Simulation summary

compound	case	functional	remark	Bader charge of the reacting W atom at the transition state [e]	Bader charge of the reacting C atom at the transition state [e]	Bader charge of the reacting H atom at the transition state [e]
clean W(110)	reaction ZrCp(NMe2)3 → C11H22N3Zr* + H* (by C-H scission; ZrCp(NMe2)3 = (cyclopentadienyl)tris(dimethylamido)zirconium), slab cell with a surface area of 1.13 nm²	r2SCAN+rVV10	crowded by its periodic images	0.17	0.15	-0.14